{"formula": "CoHfSi", "sg": "Pnma", "case": "neutral Si self-interstitial, calculated in a cell of 24 atoms", "xc": "DFT-PBEsol", "DOS within ~0.4 eV of EF [states/eV per atom]": 0.517}
{"formula": "NiFe3Si4", "sg": "R3", "case": "neutral Ni monovacancy, calculated in a cell of 32 atoms", "xc": "PBEsol+DMFT", "long-time d-shell moment in the paramagnet (maximum over sites) [Bohr magnetons]": 0.654, "max. instantaneous d moment [Bohr magnetons]": 1.732}
{"formula": "Sn2Ag2Ba3", "case": "film with its surfaces parallel to the (001) planes, ~8 Å thick, indexed on the ordered crystal's axes, outermost Sn replaced by Pb", "xc": "DFT-PBEsol", "vacuum work function [eV]": 2.81}
{"formula": "Al5Co4Rh(110)", "sg": "P4/mmm", "case": "8.1 Å slab", "xc": "DFT-PBEsol", "surface formation energy [J m-2]": 2.34}
{"formula": "InSeO3F(010)", "sg": "P21/m", "case": "10.2 Å slab", "xc": "HSE03", "remark": "doubtful: it includes the strain energy of another functional's geometry", "surface formation energy [J m-2]": 0.30}
{"formula": "Ag2GaBO4", "sg": "I-4", "xc": "DFT-PBEsol", "calculated maximum gap around the Fermi energy [eV]": 0.365, "calculated HOMO-LUMO gap [eV]": 0.365}
{"formula": "LiFePb2O6", "case": "(010) film, about 8 Å thick (on the ordered crystal's own axes), with Zr for the outermost Pb", "xc": "DFT (LDA)", "net magnetic moment μ [Bohr magnetons per atom]": 0.25}
{"formula": "dipalladium silicide (Pd2Si)", "sg": "P31m", "case": "Sb replacing Si (site 2 of 2), 1 out of 9", "xc": "DFT-PBEsol", "substitution energy [eV]": 0.85}
{"formula": "Pt5NiAl9", "sg": "P3m1", "case": "neutral Al vacancy (site 8 of 9), 45-atom cell", "xc": "DFT (r2SCAN)", "DOS within ~0.4 eV of EF [states/eV per atom]": 0.245}
{"formula": "CeFe2P2", "sg": "I4/mmm", "xc": "mBEEF", "DOS within ~0.4 eV of EF [states/eV per atom]": 0.923}
{"formula": "Mg2LaY2", "sg": "Cmcm", "case": "(001) surface, 11.0 Å film", "xc": "DFT (r2SCAN)", "DOS within ~0.2 eV of EF [states/eV per atom]": 1.258}
{"formula": "SnZn8Cu4", "sg": "C2/m", "case": "Cd replacing Zn (14-fold site), 1 out of 16", "xc": "r2SCAN+SOC", "substitution energy [eV]": 0.26}
{"formula": "ScKSeTe(11-20)", "sg": "R3m", "case": "6.1 Å slab", "xc": "hybrid DFT (HSE06)", "EA [eV]": 2.77}
{"formula": "ZrHf5N5", "sg": "C2/m", "xc": "HSEsol", "DOS within ~0.4 eV of EF [states/eV per atom]": 0.289}
{"formula": "RuPdF6(10-10)", "sg": "R-3", "case": "4.3 Å slab", "xc": "DFT (r2SCAN)", "net magnetic moment μ [Bohr magnetons per atom]": 0.25}
{"formula": "CoMnO4", "sg": "Imma", "xc": "DFT-PBEsol", "net magnetic moment μ [Bohr magnetons per atom]": 0.66}